crystal	symmetry	system	functional	result
Ca2AlSi3	Imm2	-	DFT (r2SCAN)	ρ_ph(300 K) along the best-conducting direction (r2SCAN, SOC-corrected where applicable) 24.68 μΩ·cm
Cu2Al3	P-3m1	spin-orbit: if heavy	DFT (r2SCAN)	ρ_ph(300 K) along the best-conducting direction (r2SCAN, SOC-corrected where applicable) 6.17 μΩ·cm; ratio of worst-direction to best-direction resistivity in r2SCAN, after any SOC correction 1.23; r2SCAN Ziman electron-phonon resistivity at 77 K, SOC-corrected where applicable 0.79 μΩ·cm; temperature coefficient of resistivity (TCR) due to electron-phonon scattering at room temperature 0.388 % per K; Drude relaxation time at room temperature (r2SCAN, with any spin-orbit correction) 19.3 fs; unscreened plasma frequency (r2SCAN, spin-orbit corrected where applicable) 6.20 eV
HoRu2SiC	Cmcm	-	DFT (r2SCAN)	ρ_ph(300 K) along the best-conducting direction (r2SCAN, SOC-corrected where applicable) 30.20 μΩ·cm
La3CS2	C2/m	spin-orbit: if heavy	DFT (r2SCAN)	ρ_ph(300 K) along the best-conducting direction (r2SCAN, SOC-corrected where applicable) 46.48 μΩ·cm; ratio of worst-direction to best-direction resistivity in r2SCAN, after any SOC correction 1.16; r2SCAN Ziman electron-phonon resistivity at 77 K, SOC-corrected where applicable 6.95 μΩ·cm; (1/ρ)(dρ/dT) of the phonon-limited resistivity at room temperature in r2SCAN with any SOC correction 0.376 % per K; Drude transport lifetime τ_tr at room temperature 7.99 fs; plasma energy ħω_p (r2SCAN) 3.54 eV